PBE0-D3(BJ) on r²SCAN+rVV10 geometries run on non-crystalline SiC hydrogenated to 42 at.% H (cell formula Si40C44H60), reaction Si-H + H2O → Si-OH + H2 of one molecule with one Si-H bond, at one 1.48 Å bond picked as typical, with the attacked Si bonded to H at 1.48, C at 1.92, C at 1.93 and C at 2.03 Å, and the leaving H to 1 Si (remark: the same calculation in r2SCAN+rVV10 missed its lab check on reaction energies; the glass is a bond-switching model) finished: reaction energy (relative to the gas-phase molecule and pristine glass, by-product in the gas phase, negative if exothermic) = -0.53 eV
HSE run on substitutional fluorine impurity (F_O) in amorphous InGaZnO4 prepared by melt quenching at 270 K/ps, at an O site originally bonded to Ga at 1.90 Å, Ga at 2.04 Å, In at 2.12 Å, In at 2.30 Å, Fermi level at the conduction band minimum, against ½F2 and ½O2 (remark: a learned potential made the glass; not checked against measurements; one site in one model) finished: energy of formation for charge state +1 = -0.81 eV, energy of formation for charge state -1 = 1.02 eV
DD-PBE0 on r²SCAN+rVV10 geometries run on perovskite PbTiO3, (001) film at -2% biaxial strain, space group P4mm (remark: not checked against measurements) finished: calculated energy band gap = 2.80 eV
r²SCAN + Landauer transport run on the (1 1 -2 10)[1-100] symmetric tilt grain boundary in hcp Ru (remark: this method missed its lab check; may not be converged) finished: AR = 0.753 fΩ m², mean electron reflection probability = 56.7 %, G/A (Landauer) = 0.7527 ×10¹⁵ S/m²
transition-state theory on ωB97M-V//r²SCAN+rVV10 run on hydroxylated wurtzite ZnO(0001) with 5.6 bridging OH/nm², reaction O-H* + O-GaEt2* → (O)2GaEt* + C2H6 (later ligand exchange; following O-H* + GaEt3 → O-GaEt2* + C2H6; the grafted Ga is bonded to one O and one OH of the surface), 1.08 nm² cell (remark: r2SCAN+rVV10 missed its lab check on barriers; may be largely strain; the polar slab has an unscreened field) finished: log10 of the rate constant in s⁻¹ at 100 °C = -6.8, log10 of the rate constant in s⁻¹ at 200 °C = -2.7, log10 of the rate constant in s⁻¹ at 300 °C = 0.0, log10 of the rate constant in s⁻¹ at 400 °C = 1.9
HSE06 ΔSCF on r²SCAN geometries run on α-quartz SiO2, C–S complex (C_O–S_O), charge 0, atom: Si with 3 O at 1.60 to 1.62 Å and 1 S at 2.23 Å, 2.2 Å from the defect (remark: such values missed their lab check; the frozen core may make Si's shifts 10 to 20% too large; less sure, as charge may have moved towards the hole) finished: Si 2p core-level shift relative to the perfect crystal = -0.33 eV
ωB97X-D3(BJ) run on the transition state of the gas-phase silylation Rh(EtCp)(chd) + SiH4 → Rh(SiH3)(chd) + EtCpH, singlet path, step 1 of 2; EtCpH: 1-ethylcyclopentadiene, chd: 1,3-cyclohexadiene finished: rhodium–carbon distance for the bond that the reaction cleaves = 2.14 Å, Mayer bond order of the Rh–C bond broken in the reaction = 0.83, hydrogen–silicon distance for the bond that the reaction cleaves = 1.60 Å, Mayer bond order of the H–Si bond broken in the reaction = 0.67, Rh-Si bond distance (bond that forms during the reaction) = 2.41 Å, Mayer bond order of the new Rh–Si bond made by the reaction = 0.46
ωB97M-V//ωB97X-D3(BJ) run on gaseous ScH(OMe), name: hydrido(methoxo)scandium (remark: not checked against measurements) finished: AEA = 0.62 eV